- KUCuS3 (space group Cmcm), +1.5% uniaxial strain along [001], other dimensions held: PBEsol+SOC net magnetic moment 0.3 μB/atom
- AlIn₂O₆Ti (space group R3): PBEsol net magnetic moment 0.1 μB/atom
- TiV2S6 (space group P-31m): LDA net magnetic moment 0.1 μB/atom
- CuAl2-type iron digermanide, +3% uniaxial deformation along [100], cell otherwise fixed: PBEsol net magnetic moment 0.4 μB/atom
- Ba₂MnO₈P₂ (space group C2/m), +1.6% (001) biaxial strain: r2SCAN net magnetic moment 0.4 μB/atom
- Cu₂GaS₄Ti (space group I4̄): r2SCAN net magnetic moment 0.1 μB/atom
- CoNi₅Pt₂ (space group I4/mmm), +1.5% axial strain in the [001] direction: OFR2 net magnetic moment 0.7 μB/atom
- F₆TiY (space group Fm3̄m), -1% (110) biaxial strain: HSE06 net magnetic moment 0.1 μB/atom
- ordered ReS₀.₅Se₀.₅Te (space group R3m): r2SCAN net magnetic moment 0.3 μB/atom
- Co₃FeMnNi₂Pd (space group C2/c): HSE06 net magnetic moment 1.9 μB/atom
- ordered Hf₀.₂₅Zr₀.₇₅CoPdIn (space group P4̄3m): HSE06 net magnetic moment 0.5 μB/atom
- Al₅Co₄Mn (space group P4/mmm): PBEsol net magnetic moment 0.2 μB/atom